A 2D slab of BiSbSe$_2$Te (+1% uniaxial strain along the shortest lattice vector) was studied in PBE+D3(BJ), where its VBM depth below vacuum equals 5.57 eV.
A 2D slab of ordered SnS$_{0.5}$Se$_{0.5}$ was studied in LAK, where its VBM depth below vacuum equals 4.37 eV.
A sheet of Pb2Si4As3P3 was studied in HSE06@PBE (remark: doubtful), where its VBM depth below vacuum equals 5.60 eV.
Within PBEsol, a 2D slab of PbTiCl$_3$I$_3$ (strained -1.6% along both in-plane axes) is found to have a VBM depth below vacuum of 6.29 eV.
Within PBEsol, a sheet of Na2H6SnSe6 is found to have a VBM depth below vacuum of 5.39 eV.
Within PBE0@PBE, a 2D slab of AlN (-1.6% uniaxial strain along the shortest lattice vector) is found to have a VBM depth below vacuum of 6.62 eV.
Within r2SCAN+rVV10, a 2D slab of SnSSe (remark: doubtful) is found to have a VBM depth below vacuum of 6.42 eV.
Within PBEsol, a 2D slab of HfSe$_2$ (strained +1.6% along both in-plane axes) is found to have a VBM depth below vacuum of 5.62 eV.
Within PBE, a 2D slab of SnI$_2$ (in the unit cell of PbI$_2$) is found to have a VBM depth below vacuum of 5.89 eV.
Within PBEsol, a sheet of Bi2S3 (-1% biaxial strain in its plane) is found to have a VBM depth below vacuum of 6.35 eV.
Within PBEsol, a 2D slab of ZrSSe (remark: doubtful) is found to have a VBM depth below vacuum of 5.75 eV.
A sheet of BiSbTe3 was studied in HSE03 (remark: doubtful), where its VBM depth below vacuum equals 5.48 eV.